amorphous SiO2/largely crystalline HfO2 with an oxide layer of 75% Mo and 25% Ta / r2SCAN with HSE06's opening (remark: a learned potential made the glass) / calculated slab bandgap: 3.098 eV
TaN on AlGaAs₂(110) / r2SCAN with HSE06 band edges (remark: this method failed a lab check: a barrier's change between two contacts on one III–V crystal; this method failed a lab check: a barrier's change between two nitrides or other such compounds on Si or Ge) / φBn: 0.51 eV / φBp: 1.23 eV
LaOBr(001)/Ru(101̄0) junction / r2SCAN+rVV10 (remark: this method missed its lab check) / normal component of the film's electronic dielectric tensor: 4.27
crystalline W3HfC4 on amorphous HfSiO4 with 2 O/nm² between them / r²SCAN (remark: a learned potential made the glass) / work function of the metal surface exposed by separating the interface: 5.493 eV / unrelaxed W_sep: 2.386 J m-2
P63mc Ru7B3(10-10) on I4/mmm WSi2(110) / r2SCAN+rVV10 / work per unit area to separate the interface into two free surfaces: 5.00 J m-2 / shortest interatomic distance across the interface: 2.33 angstrom / ΔΦ (Ru₇B₃ relative to WSi₂): 0.49 eV
LaRu₂(111)/hexagonal MoS₂(0001) junction / r2SCAN+rVV10 / shortest interatomic distance across the interface: 2.62 angstrom / interface dipole: -1.85 eV
ZrSiS/monolayer Sb₂Te₃ / r2SCAN+rVV10 / unrelaxed work of adhesion: 0.334 J m-2 / interfacial spacing: 3.072 angstrom / WF of the contact: 4.827 eV / E_vac(with sheet) − E_vac(without sheet): -0.201 eV
Zr₃GeO₈(103)/Fe(110) junction / r2SCAN+rVV10 (remark: this method missed its lab check) / film material's bulk k-value (static, out-of-plane): 19.2 / ion-clamped dielectric constant of the film's bulk crystal perpendicular to the film plane: 4.68